{"compound": "Ge interstitial in a-Zr2Al2O7", "system": "q = +2, mean over supercells", "method": "r²SCAN", "remark": "a learned potential made the glass", "Q_Bader(Ge) at the saddle point of the migration path [e]": 1.28, "net spin moment at the migration saddle point [μ_B]": 0.0, "distance between Ge and the closest neighboring atom in the activated state of migration [angstrom]": 1.88, "host strain energy at the saddle point of the hop [eV]": 4.27}
{"compound": "Si0.5Ge0.5(100)-(2×1) with the dangling bond of every dimer atom saturated by one Cl", "system": "surface Ge atom (bonded to 2 Si and Ge, and to I of the adsorbate; 2.1 Å below the adsorbate-free surface's top heavy atom) beside reacted SiH2I2 (split into ClH2ISi (with Cl from the slab, with no bond to the surface) and I (on Ge)), adsorbed at a surface density of 0.82 × 10¹⁴ per cm²", "method": "r2SCAN on r2SCAN+rVV10 geometries", "remark": "one random arrangement of the alloy; other products may be lower", "Bader atomic charge q(Ge) in the electronic ground state [e]": 0.09, "Bader charge on Ge in the core-hole state, including the charge of the hole [e]": -0.43}